compound; space group; functional; result
RbKTeSe2; Cmc21; G0W0@r²SCAN; "least direct gap by G0W0 from r2SCAN 1.81 eV; excess of the least direct gap over the band gap by G0W0 from r2SCAN 0.09 eV"
Ag2SiF6; Fm-3m; DFT-HSE06; calculated band gap 4.55 eV
Sr2GeO4; #139; DFT-HSE06; calculated band gap 4.66 eV
Al2MgSe4; #166; r²SCAN's bands fitted to HSE06's (with spin-orbit coupling); band gap of the bands used, in HSE06 with spin-orbit coupling 2.11 eV